crystal & space group & case & theory & iridium isomer shift referenced to metallic iridium [mm/s] \\
\hline
Ga$_{3}$IrRu$_{2}$ & P4/mmm & 193Ir Mössbauer spectroscopy & DFT (r2SCAN) & -1.16 \\
hexagonal perovskite Ir$_{2}$NiBa$_{3}$O$_{9}$ & - & 193Ir Mössbauer spectroscopy & DFT (r2SCAN) & -0.22 \\
InIr$_{2}$RhB & P4/mmm & 193Ir Mössbauer spectroscopy & DFT (r2SCAN) & -1.20 \\
IrYLaO$_{6}$ & P$\bar{3}$1c & 193Ir Mössbauer spectroscopy & DFT (r2SCAN) & 0.83 \\